Ir2Nb2Sr (I4/mmm) was studied in r2SCAN+SOC, where its atomic volume equals 21.3 Å3/atom.
BeZnTe2 (P3m1) (-1.5% biaxial strain in the (0001) plane) was studied in M05, where its calculated lowest direct band-gap energy E_dir equals 3.602 eV.